{"compound": "Si2 adsorbed on Ir(211)", "method": "rev-vdW-DF2", "remark": "some starts fell apart, so it may be short-lived", "shortest Si–Ir bond length between adsorbate and surface [Å]": 2.35, "Si–Si bond distance in the adsorbate [Å]": 2.43}